Computed values

Mo3V [#71] was studied in GGA-PBEsol, where its lowest optical-branch frequency at the BZ center (negative for an imaginary mode) equals 188.0 cm-1.
CrFe2Rh3 [#65] was studied in GGA-PBEsol (remark: doubtful), where its lowest optical-branch frequency at the BZ center (negative for an imaginary mode) equals 110.9 cm-1.
C6Hf2Ta3V [#12] was studied in PET-OMat-S (machine-learned potential), where its lowest optical-branch frequency at the BZ center (negative for an imaginary mode) equals 73.87 cm-1.
Fe2MnNi3 [#129] was studied in MEAM (force field), where its lowest optical-branch frequency at the BZ center (negative for an imaginary mode) equals 83.14 cm-1.
Within MEAM (force field), Ni8W [#139] is found to have a lowest optical-branch frequency at the BZ center (negative for an imaginary mode) of 159.7 cm-1.
GeNaP [#186] was studied in PET-OMAD-S (machine-learned potential), where its lowest optical-branch frequency at the BZ center (negative for an imaginary mode) equals 50.26 cm-1.
Within GGA-PBEsol, HfTi3P2 [I4mm] is found to have a lowest optical-branch frequency at the BZ center (negative for an imaginary mode) of 135.0 cm-1.
Within PET-OMAD-S (machine-learned potential), Ba4PPt [#15] is found to have a lowest optical-branch frequency at the BZ center (negative for an imaginary mode) of 30.02 cm-1.
Cs5HF4 [I4/m] was studied in PET-MAD-S 1.6 (machine-learned potential), where its lowest optical-branch frequency at the BZ center (negative for an imaginary mode) equals 52.55 cm-1.
Within BEEF-vdW, Mg2ScSn3 [#65] is found to have a lowest optical-branch frequency at the BZ center (negative for an imaginary mode) of 69.86 cm-1.
Within GGA-PBEsol, AuPd2RhSc4 [#166] is found to have a lowest optical-branch frequency at the BZ center (negative for an imaginary mode) of 51.85 cm-1.
Within SevenNet-0 (machine-learned potential), LiO2Ta [#194] is found to have a lowest optical-branch frequency at the BZ center (negative for an imaginary mode) of 43.34 cm-1.
AlFeMnMoV [#160] was studied in GGA-PBEsol, where its lowest optical-branch frequency at the BZ center (negative for an imaginary mode) equals 236.7 cm-1.
PdTa4 [#69] was studied in PET-OMat-S (machine-learned potential), where its lowest optical-branch frequency at the BZ center (negative for an imaginary mode) equals 42.98 cm-1.
Within GGA-PBEsol, AlFeMn [#107] is found to have a lowest optical-branch frequency at the BZ center (negative for an imaginary mode) of 288.7 cm-1.
Within PET-OMat-S (machine-learned potential), Sn4SbAs2 [I-42m] is found to have a lowest optical-branch frequency at the BZ center (negative for an imaginary mode) of 25.35 cm-1.